Computed values

Q: What does r2SCAN meta-GGA give for a Ce-on-Sr substitution (Ce$_{\mathrm{Sr}}$) in ferroelectric SrBi$_{2}$Ta$_{2}$O$_{9}$?
A: The Ce–O nearest-neighbour bond length for charge +2 is 2.23 Å, the Ce dopant offset from the lattice site at q = +2 is 0.12 Å, the Ce–O nearest-neighbour bond length for charge +1 is 2.40 Å and the Ce dopant offset from the lattice site at q = +1 is 0.04 Å.

Q: What does r2SCAN meta-GGA give for a Ce-on-Ti substitution (Ce$_{\mathrm{Ti}}$) in tetragonal BaTiO$_{3}$ (remark: the perfect host is probably unstable at 0 K; this charge state isn't settled)?
A: The Ce–O nearest-neighbour bond length for charge +1 is 2.14 Å and the Ce dopant offset from the lattice site at q = +1 is 0.09 Å.